DFT results

Calculations on Sr₅(BO₃)₃Br [C222₁] with DFT (r2SCAN) yield an average electron effective mass of 0.53 m_e.
Calculations on Ag4ZnGa2 [Immm] with DFT (r2SCAN) (remark: elastically unstable) yield a second-order elastic constant C11 of 139 GPa, a second-order elastic constant C12 of 66.0 GPa, a second-order elastic constant C13 of 57.6 GPa, a second-order elastic constant C22 of 130 GPa, a second-order elastic constant C23 of 73.9 GPa and a second-order elastic constant C33 of 147 GPa.
With DFT (r2SCAN), we obtain for La₃Ag₂In₂ [C2/m] an interband imaginary permittivity ε″ at 3 eV of 6.5 and an interband imaginary permittivity ε″ at 5 eV of 7.4.
Calculations on SrAg₂In₅ [Immm] with DFT (r2SCAN) yield a second-order elastic constant C11 of 77.9 GPa, a second-order elastic constant C12 of 35.3 GPa, a second-order elastic constant C13 of 30.1 GPa, a second-order elastic constant C22 of 102 GPa, a second-order elastic constant C23 of 43.8 GPa and a second-order elastic constant C33 of 76.9 GPa.
Calculations on PtGe₃P₂ [P1] with DFT (r2SCAN) yield a bulk modulus B_0 of 114 GPa.
Calculations on CuSe₆F₂ [P-1] with r2SCAN+rVV10 yield a magnetization M of 0.00 μ_B/atom.
Calculations on Ti4GaC2P [P-6m2] with DFT (r2SCAN) yield a V_zz(Ga) of -15.7 ×10²¹ V/m², an asymmetry parameter of the electric field gradient at Ga of 0.00, a Ga quadrupolar coupling magnitude of 64.8 MHz, a frequency of the uppermost Ga NQR line of 32.4 MHz, a V_zz(C) of 0.24 ×10²¹ V/m² and an asymmetry parameter of the electric field gradient at C of 0.00.
With DFT (r2SCAN), we obtain for Na2PtH6 [Fm-3m] a splitting of the top two valence bands of 0.00 eV.
Calculations on La₂MgRhO₆ [P2₁/c] with DFT (r2SCAN) yield a Curie point of 35 K, a magnetic transition temperature from mean-field theory (MFT) of 45 K, a paramagnetic Curie–Weiss temperature of 45 K, a magnon bandwidth of 36 meV, a spin-wave exchange stiffness D of 110 meV Å² and an exchange stiffness parameter of 0.36 pJ/m.
Calculations on CaNiAl3 [I4mm] with DFT (r2SCAN) yield an interband ε_2 averaged over 800–2500 nm of 33.
With DFT (r2SCAN), we obtain for Ca2PdNbO6 [P21/m] a second-order elastic constant C46 of 1.6 GPa.
With DFT (r2SCAN), we obtain for VCr₃As₄ [P2/m] a Bader partial charge averaged over V sites of 1.13 e, a Bader partial charge averaged over Cr sites of 0.97 e and a Bader partial charge averaged over As sites of -1.01 e.
Calculations on MnRhAs₂ [P-3m1] with DFT (r2SCAN) yield an E_form of -0.46 eV atom⁻¹.
Calculations on ordered Mg₀.₅Zn₀.₅Ag₃ [P4/mmm] with DFT (r2SCAN) yield a second-order elastic constant C11 of 148 GPa, a second-order elastic constant C12 of 51.4 GPa, a second-order elastic constant C13 of 86.7 GPa, a second-order elastic constant C33 of 117 GPa, a second-order elastic constant C44 of 47.6 GPa and a second-order elastic constant C66 of 12.6 GPa.
Calculations on Ag(BF4)2 [C2/m] with r2SCAN+rVV10 shifted to the HSE06 gap yield a b-axis refractive index at 589 nm of 1.45, an index of refraction at 21° to the a-axis for a wavelength of 589 nm of 1.54 and a n (λ = 589 nm, E at 41° to c) of 1.82.
Calculations on Ba₂MgGa₃Al₄ [P-4m2] with DFT (r2SCAN) yield a V_zz(Ba) of 4.74 ×10²¹ V/m², an asymmetry parameter of the electric field gradient at Ba of 0.87, a Ba quadrupolar coupling magnitude of 27.0 MHz, a frequency of the uppermost Ba NQR line of 15.1 MHz, a V_zz(Mg) of -1.78 ×10²¹ V/m² and an asymmetry parameter of the electric field gradient at Mg of 0.00.